Computed values

compound  space group  functional  result
Na₂CrF₄  P2₁/c  r2SCAN+U  elastic constant (C46) 7.1 GPa
Ba₄IrBr₄  C2/m  r2SCAN+rVV10  volume 35.8 Å³/atom